| crystal | method | remark | closest Au-Au approach [Å] |
|---|---|---|---|
| Σ83 (119)[1-10] symmetric tilt grain boundary in fcc Au | r2SCAN | may include another fault beside the boundary; a lower structure may exist; may depend on the cell's size | 2.78 |